[r²SCAN+rVV10] germanium monosulfide [Amm2, #38]: mean net atomic charge of Ge from Bader analysis = 0.83 e, mean net atomic charge of S from Bader analysis = -0.83 e
[DFT (r2SCAN)] Ba2Au2In [Cmmm]: mean net atomic charge of Ba from Bader analysis = 1.25 e, mean net atomic charge of Au from Bader analysis = -0.92 e, mean net atomic charge of In from Bader analysis = -0.65 e
[DFT (r2SCAN)] AlOsNbLi [F-43m, #216]: mean net atomic charge of Li from Bader analysis = 0.82 e, mean net atomic charge of Nb from Bader analysis = 0.98 e, mean net atomic charge of Os from Bader analysis = -3.36 e, mean net atomic charge of Al from Bader analysis = 1.56 e
[DFT (r2SCAN)] PbCaLi [P-6m2, #187]: mean net atomic charge of Li from Bader analysis = 0.85 e, mean net atomic charge of Ca from Bader analysis = 1.33 e, mean net atomic charge of Pb from Bader analysis = -2.18 e
[DFT (r2SCAN)] AlZnPt2Sr [I-4m2, #119]: mean net atomic charge of Sr from Bader analysis = 1.42 e, mean net atomic charge of Pt from Bader analysis = -1.83 e, mean net atomic charge of Zn from Bader analysis = 0.40 e, mean net atomic charge of Al from Bader analysis = 1.84 e
[DFT (r2SCAN)] Rh2Ca5Sb [I4/mcm, #140]: mean net atomic charge of Ca from Bader analysis = 1.27 e, mean net atomic charge of Rh from Bader analysis = -2.06 e, mean net atomic charge of Sb from Bader analysis = -2.22 e
[r²SCAN+U] VMg4O5 [I4/m, #87]: mean net atomic charge of Mg from Bader analysis = 1.75 e, mean net atomic charge of V from Bader analysis = 1.45 e, mean net atomic charge of O from Bader analysis = -1.69 e
[DFT (r2SCAN)] RhRuYP2 [I-4m2, #119]: mean net atomic charge of Y from Bader analysis = 1.75 e, mean net atomic charge of Ru from Bader analysis = -0.26 e, mean net atomic charge of Rh from Bader analysis = -0.42 e, mean net atomic charge of P from Bader analysis = -0.53 e
[DFT (r2SCAN)] Al2SrBa [Amm2, #38]: mean net atomic charge of Ba from Bader analysis = 1.09 e, mean net atomic charge of Sr from Bader analysis = 1.28 e, mean net atomic charge of Al from Bader analysis = -1.19 e
[DFT (r2SCAN)] Ag5CuLa6 [Cmmm, #65]: mean net atomic charge of La from Bader analysis = 1.30 e, mean net atomic charge of Cu from Bader analysis = -1.30 e, mean net atomic charge of Ag from Bader analysis = -1.30 e
[r²SCAN+rVV10] C3H5F5O2S [P21/c, #14]: mean net atomic charge of C from Bader analysis = 0.54 e, mean net atomic charge of H from Bader analysis = 0.22 e, mean net atomic charge of O from Bader analysis = -1.23 e, mean net atomic charge of S from Bader analysis = 3.22 e, mean net atomic charge of F from Bader analysis = -0.69 e
[r²SCAN+rVV10] AuSb2Te [R-3m, #166]: mean net atomic charge of Au from Bader analysis = -0.68 e, mean net atomic charge of Sb from Bader analysis = 0.48 e, mean net atomic charge of Te from Bader analysis = -0.28 e